Calculated properties

| compound | symmetry | case | theory | remark | result |
|---|---|---|---|---|---|
| β-Si3N4(0001) with 6.0 NH2 and 6.0 NH per nm² | - | C atom (in C9H21O3Ti; bonded to 3 H and C; one of 6 alike) of the adsorbed product of the step N-H* + Ti(OiPr)4 → N-Ti(OiPr)3* + iPrOH, coverage 0.67 per nm² | r2SCAN+rVV10 | the product may have lower forms | carbon–hydrogen bond length 1.09 Å; length of the C–C bond 1.52 Å; Δz above the uppermost heavy atom of the adsorbate-free surface 3.0 Å |
| the reaction NiCp2(g) + 1/3 Si3H8(g) → NiSi(s) + 2 CpH(g) + 1/3 H2(g) | - | - | RPBE//rev-vdW-DF2 | this method missed its lab check, putting depositions too far uphill | electronic reaction energy ΔE_r -1.95 eV; Gibbs reaction energy at 200 °C, all gases at 1 bar each -2.42 eV; Gibbs reaction energy at 300 °C, all gases at 1 bar each -2.53 eV; Gibbs reaction energy at 400 °C, all gases at 1 bar each -2.64 eV |
| substitutional fluorine impurity (F_O) in an amorphous oxide of In and Ga in the atomic ratio 3:1 | - | mean over sites | HSE | a learned potential made the glass; not checked against measurements; some sites trap no further electrons; some of its traps are shallow in r2SCAN, and may ionise in a larger cell | (-1/+1) defect level below the bottom of the conduction band -1.30 eV |
| a shorted capacitor of tetragonal (P4mm) BaTiO3 (001) between Rh-ended RhAl(001) electrodes | - | 16 cation planes thick, ending in TiO2 below and BaO above, CsCl-type RhAl strained to fit the film, abrupt single-domain model, polarized toward the top interface | r2SCAN+rVV10 | not checked against measurements; the electrode is strained by up to 5.7% | ratio of the out-of-plane polarization in the middle of the film to that of the bulk 103 % |
| amorphous SiO2 with 4.1 OH per nm² | - | reaction O-[C3H9Si]* + HfI4 → O-HfI3* + [C3H9Si]I at a full inhibitor layer of (dimethylamino)trimethylsilane (bound by SiMe3(NMe2) + H* → SiC3H9* + C2H7N; 2.8 per nm²), less one molecule per cell,, 1.45 nm² cell | rev-vdW-DF2//r2SCAN+rVV10 | not checked against measurements; one patch of a glass that a learned potential made; the slab has a lower form | energy change of reaction from isolated reactants to adsorbed products -0.09 eV; overall reaction energy, separated reactants to separated products -0.24 eV |
| α-alumina | R3̄c, No. 167 | interstitial chromium atom | HSE | a lower state may be missing; less sure for a partly filled d or f shell; the host's gap may be too narrow; this method missed its lab check | (+1/+2) defect level above the top of the valence band 5.71 eV; (+1/+2) defect level below the bottom of the conduction band 2.40 eV; (0/+1) defect level above the top of the valence band 7.05 eV; (0/+1) defect level below the bottom of the conduction band 1.06 eV |
| interfacial Cu in the Ru(0001)/N-TiN(111) coincidence interface (N-terminated TiN) | - | one solute atom per 1.01 nm², matched at 16:13 surface cells, rotated by 13.9°, TiN strained by 0.3% and 0.3% | RPBE | the same calculation in r2SCAN missed its lab check; an idealized interface, with no sites tried inside the TiN | Rice-Wang embrittlement energy per solute atom, signed negative for embrittlers and positive for cohesion enhancers, solute ending up on the TiN fracture surface -0.13 eV |
| process SiHClBr(g) + e⁻ → SiHCl(g) + Br⁺(g) + 2e⁻ | - | - | r2SCAN-D4//ωB97X-D3(BJ) | not checked against measurements | thermochemical onset at 0 K 14.84 eV |
| Ca and Hf co-doped wurtzite AlN (16.7% and 16.7% of cation sites, respectively) | - | (0001) film at -3% biaxial strain, one quasi-random Al32Ca8Hf8N48 cell | r2SCAN+rVV10 | this method missed its lab check | thickness coupling coefficient kt² 3.7 % |
| first transition state in the aqueous oxidation of the Si-Ge bond of SiH2(GeH3)-GeH3 (a cluster model of SiGe) by H2O2 with NH3 | - | 3 further explicit waters, etchant at 1 mol/L, its parts already together, multistep oxidation; at this point: Si-O forms | B3LYP-D4/C-PCM | - | Si(central)–Ge(leaving) bond length 2.394 Å; magnitude of the imaginary vibrational frequency 78 cm⁻¹; bond-forming Si–O distance 2.335 Å; angle between the incoming and leaving groups at the reaction center 79 degrees |
| HfO₂(1̄11) (monoclinic, hydroxylated, 2.3 terminal OH nm⁻² + 2.3 bridging OH nm⁻²) | - | N atom (in C4H11HfN2; bonded to 2 C and Hf, and to Hf of the surface; N-C 1.46 to 1.48 Å, N-Hf 2.15 Å, N-surface Hf 2.27 Å) of the adsorbed product of the step O-Hf(NMe2)3* → O-Hf(NMe2)(NMeCH2)* + HNMe2 (earlier: Hf(NMe2)4 binds at O-H and loses NMe2 as HNMe2), coverage 0.76 per nm² | HSE06 ΔSCF on r2SCAN+rVV10 geometries | not checked against measurements; the product may have lower forms | core-level shift (CLS) of N 1s referenced to the N atom with 2 C and one Hf as nearest neighbors in an isolated Hf(NMe2)4 molecule -0.08 eV |
| GaN (wurtzite), Sc content 20.8% of cation sites | - | stress-free, one quasi-random Ga38Sc10N48 cell | r²SCAN | not checked against measurements | ε_⊥(0) relative to c at fixed strain 10.34; static dielectric constant along c at fixed strain 12.10 |
| gas-phase reaction Ta(tBu)F4 → TaHF4 + Me2C=CH2 | - | - | PBE0-D3(BJ) | not checked against measurements | Δ‡H at 298 K (one step) 133.5 kJ mol⁻¹; S_TS − S_reactants at 298 K and 1 bar, single step -16 J/(mol K) |
| single Rh atom on unsupported 1H-phase MoTe₂ monolayer with one substitutional O at an upper-face Te site | - | - | HSE06+rVV10 on r2SCAN+rVV10 geometries | not checked against measurements | ΔE‡ for passage through the sheet from the most stable site 1.68 eV |
| organosilicate glass (SiCOH) in porous form (methyl:Si = 2:3, cell formula Si₂₇C₁₈O₄₅H₅₄) | - | one CO2 molecule, at one cell's bottleneck, centred 2.68 Å from the nearest atom of the undisturbed glass, closest contact C to H 2.72 Å, at the transition state | r2SCAN+rVV10 | the glass is a bond-switching model; a lower path may be missing | net AIM charge on the molecule -0.02 e; maximum intramolecular bond length d_max 1.169 Å; max. atomic displ. (host atoms) 0.19 Å; glass strain energy 0.01 eV |
| pair of neutral Be and Rb atoms in vacuum | - | lowest electronic state found, relative to the separate atoms | scalar-relativistic r2SCAN | not checked against measurements | interaction energy at a separation of 0.35 Å 932.9 eV; interaction energy at a separation of 0.4 Å 674.8 eV; interaction energy at a separation of 0.45 Å 494.5 eV; interaction energy at a separation of 0.5 Å 369.3 eV; interaction energy at a separation of 0.6 Å 219.3 eV; interaction energy at a separation of 0.7 Å 140.5 eV |
| MoSi₂(110) surface step SiClI₂(a) → SiClI(a) + I(a) (tetragonal phase, Mo/Si-terminated) | - | - | rev-vdW-DF2 | this method missed its lab check; further bonds break past the saddle; the top lies below the separated reactants or products | activation energy (E_a) relative to the adsorbed reactant state 0.12 eV |
| ordered Hf₀.₅Zr₀.₅O₂ | P2₁, No. 4 | substitutional copper on the zirconium site, an ordered alloy | r2SCAN with HSE06 band edges | the carriers may be the host's own; a charge may not be stable; a further charge may be stable; this method missed its lab check | maximum stable charge state 3 e |
| an O vacancy near the interface of orthorhombic Hf0.5Zr0.5O2(100) on amorphous SiO2 | - | 1.8 Å into the orthorhombic Hf0.5Zr0.5O2 from interface 1, at a site bonded to 2 Hf + 1 Zr, Fermi level at the VBM of orthorhombic Hf0.5Zr0.5O2, against O2 molecules | HISS | one site in one model; not checked against measurements | E^f (q = +1) 2.13 eV; E^f (q = 0) 6.80 eV; E^f (q = -1) 12.76 eV; E^f (q = -2) 18.63 eV |
| amorphous In-Zn oxide (In:Zn = 1:1) | - | H atom (neighbours In at 1.83 Å (which has 4 O), In at 2.12 Å (5 O); nearest O at 2.71 and 2.72 Å) at an O vacancy holding two H (charge +1; as two H on metals; the missing O was bonded to 2 In and 1 Zn; nearest metals Zn at 1.8 Å, In at 2.1 Å, In at 2.2 Å, In at 3.2 Å and In at 3.4 Å) | LAK on r2SCAN geometries | a learned potential made the glass; the structure isn't a minimum in HSE06; this form is never the stable one in HSE06 | s-orbital spin population in the atom's PAW sphere 0.023 electrons |
| w-aluminum nitride | - | substitutional tin on the aluminum site, charge -1, no free-carrier scattering, 1e20 defects/cm³ | r2SCAN + T-matrix and Boltzmann transport | this method missed its lab check on dopants that give free carriers; the defect's scattering is probably a little low | mean phonon scattering rate at 2 THz due solely to defect-induced IFC changes 4.6 ns⁻¹; mean phonon scattering rate at 3 THz due solely to defect-induced IFC changes 85 ns⁻¹; mean phonon scattering rate at 4 THz due solely to defect-induced IFC changes 350 ns⁻¹; mean phonon scattering rate at 6 THz due solely to defect-induced IFC changes 89 ns⁻¹; mean phonon scattering rate at 8 THz due solely to defect-induced IFC changes 120 ns⁻¹; mean phonon scattering rate at 12 THz due solely to defect-induced IFC changes 120 ns⁻¹ |
| H-covered Ru(0001) (1 ML, fcc sites) | - | reaction aniline → NHPh* + H* (by N-H scission), 1.01 nm² cell, gas at 10 Pa | transition-state theory on rev-vdW-DF2//r2SCAN+rVV10 | this method missed its lab check on sticking probabilities | Arrhenius activation energy of the surface reaction starting from the adsorbed state at 250 °C 1.77 eV; log10 of the rate constant from the adsorbed state in s⁻¹ at 250 °C -4.7; log10(k_rev/s⁻¹) at 250 °C 12.6; base-10 logarithm of the reactive sticking coefficient, 250 °C -16.0 |
| SiHOC(CH₃)(CHC(CH₃)(O))(a) → SiOC(CH₃)(CHC(CH₃)(O))(a) + H(a) on molybdenum(110) | - | - | RPBE//rev-vdW-DF2 | - | activation energy (E_a) relative to the adsorbed reactant state 0.38 eV |
| reaction ZnFI⁺(g) → ZnF(g) + I⁺(g) | - | - | ωB97M-V//ωB97X-D3(BJ) | not checked against measurements | dissociation energy D_0 3.42 eV |
| α-AlF₃(011̄2) with one extra AlF₃ formula unit | - | reaction Al* + 3 F* + 2 NMe3(g) → AlF3(NMe3)2(g) at the added Al atom (originally bonded to 5 F), 1.92 nm² cell | ωB97M-V//r2SCAN+rVV10 | not checked against measurements | overall reaction energy per atom removed 0.21 eV |
| fluorinated wurtzite ZnO(101̄0) with 11.9 F/nm² | - | reaction Zn(PMe3)2* + 2 F* → Zn vacancy + ZnF2(PMe3)2(g) at a top Zn atom (originally bonded to 4 F and 1 O), 1.34 nm² cell | r2SCAN+rVV10 | not checked against measurements; a state may be metastable; the surface is metastable, as it has a lower form | E_des(etch product) 3.74 eV |
| bare TiN(100) | - | SiH2I2 adsorbed on a full inhibitor layer of butanethiol (bound by BuSH → C4H9S* + ½ H2; 5.6 per nm²), less one molecule per cell,, 1.78 nm² cell | rev-vdW-DF2//r2SCAN+rVV10 | not checked against measurements; the reference layer relaxed to a lower form | ΔE_ads for the molecularly adsorbed state (negative = stable) -0.38 eV |
| Rh(c-CCH₂CH₂CHCHCH₂CH₂CH)* → Rh* + c-CCH₂CH₂CHCHCH₂CH₂CH* on Rh(211) | - | - | RPBE//rev-vdW-DF2 | this method puts whole depositions too far uphill | energy of reaction with all species adsorbed separately 0.44 eV |
| amorphous SiBCN with 8 at.% H (Si₂₈B₂₄N₅₄C₈H₁₀ model) | - | reaction B-N + H2O → B-OH + H-N of one molecule with one B-N bond, at one 1.44 Å bond picked for a low product, with the attacked B bonded to 2 N and 1 C, and the leaving N to 1 H and 2 B at angles of 104° and 114° to the bond, in the product | r2SCAN+rVV10 | the glass is a bond-switching model | Bader atomic charge Q of the attacked boron centre 2.19 e; AIM charge on the departing nitrogen atom -1.58 e; Bader charge on the O atom of the molecule -1.44 e; AIM charge on the hydrogen atom being transferred 0.41 e |
| Ca₂Pd₃Ge | R3̄m, No. 166 | r2SCAN structure | HSE | - | (ρ₀λ)_a, constant mean free path 34.6 ×10⁻¹⁶ Ω m²; resistivity–mean free path product for transport along c, constant-λ approximation 17.9 ×10⁻¹⁶ Ω m²; ratio λ/⟨σ⟩ of mean free path to direction-averaged conductivity (constant λ) 26.4 ×10⁻¹⁶ Ω m² |
| Mg2Pb | Pnma | r2SCAN structure, axes b < a < c | r²SCAN | - | G/A (ballistic) across (001) 0.215 ×10¹⁵ S/m²; G/A (ballistic) across (100) 0.252 ×10¹⁵ S/m²; G/A (ballistic) across (010) 0.269 ×10¹⁵ S/m²; G/A (ballistic) across (110) 0.278 ×10¹⁵ S/m²; G/A (ballistic) across (101) 0.244 ×10¹⁵ S/m²; G/A (ballistic) across (011) 0.269 ×10¹⁵ S/m² |
| beta-silicon carbide | - | substitutional aluminum on the carbon site | DD-RSH-CAM | this method missed its lab check on levels | PL FWHM (300 K, hole capture, initial charge -1) 0.41 eV |